## Y5LuTa2O14 [C2/m]
SevenNet-l3i5 (machine-learned potential) results
average volume per atom: 13.4 Å^3/atom

## Ni₂GaAs [No. 26]
PBEsol results
maximum distance from Ga to its first-shell neighbors: 2.516 Å